Computed values

formula, space group, theory, result
C₇H₈N₂O₂, "Cc, monoclinic", r2SCAN+D3(BJ), hole effective mass mh* harmonically averaged over directions 2.422 mₑ
AgCuCl₆, "R3̄, rhombohedral", DFT (PBEsol), reflectivity at 589 nm 51.33 %; index of refraction n for 589 nm light 1.362; extinction coefficient κ (λ = 589 nm) 2.370; index of refraction n for 193 nm light 1.926; extinction coefficient κ (λ = 193 nm) 0.374